DFT results

Within HSE, Pt substituting for Zn in Zn2SiO4 (I-42d) (1 in 8) is found to have a c of 6.485 Å, a ⟨d_NN⟩ (dopant site, 4-fold coordination) of 2.175 Å and a relative change in volume per atom of 1.057 %.

A Pb_Pt center in tetragonal BaNPt (P42/mmc) (1 in 8) was studied in r²SCAN, where its c equals 8.310 Å, its ⟨d_NN⟩ (dopant site, 2-fold coordination) equals 2.286 Å and its relative change in volume per atom equals 4.169 %.